We ran ωB97M-V/SMD//B3LYP-D4 with no outer waters on the dication [Co(C2H7O7P2)(H2O)4]²⁺ in water (octahedral, singlet, ligand bound by 2 phosphoryl O, protonated at alcohol O and phosphoryl O ×3; ligand, in any protonation state: 1-hydroxyethane-1,1-diphosphonate) and found that its Co partial atomic charge (IAO) is 1.51 e, its IAO-based charge of coordinated 1-hydroxyethane-1,1-diphosphonate is -0.34 e, its average intrinsic atomic orbital (IAO) charge per coordinated water molecule is 0.21 e and its highest IAO charge on any H atom is 0.460 e.